Calculated properties

In4AlAsSb4 (Cm), substitutional Mg on the In site (site 1 of 4), 1 out of 12; r2SCAN; substitution energy 0.16 eV
CuPt-ordered In2AsSb, substitutional Te on the Sb site, 1 out of 7; PBEsol; substitution energy -0.12 eV
TiSnSe4 (P3m1), neutral Se-on-Ti antisite, supercell of 24 atoms; PBE+D3(BJ); mean outward shift of the defect site's first shell of neighbours 0.050 Å; largest shift of a host atom 0.124 Å
W2Mo3, slab model of the (100) surface, ≈13-Å-thick layer, film plane {211} in the underlying cubic frame; PBEsol; lattice constant a 2.718 Å; lattice constant b 4.442 Å; mean distance to the nearest neighbour 2.615 Å; height between the outermost atoms 11.18 Å
Al2O3, (0001) film, about 9 Å thick, with In for the outermost Al; AM05; computed band gap 2.27 eV
lanthanum dicarbide, slab model of the (001) surface, roughly 13 angstroms thick; PBE; density of states within about 0.2 eV of the Fermi level 0.348 states/eV per atom
GeBiSb3Se7 (P3m1), substitutional Ti on the Sb site (site 2 of 3), 1 out of 12; rVV10 (remark: doubtful: the moment doesn't fit the electron count, so bands are partly filled on this k-mesh); net spin moment of the cell 0.769 μB; largest spin moment on one atom 0.629 μB
niobium subcarbide, slab model of the (10-10) surface, about 8 Å thick, with tungsten in place of the outermost niobium; rSCAN; density of states within about 0.2 eV of the Fermi level 0.660 states/eV per atom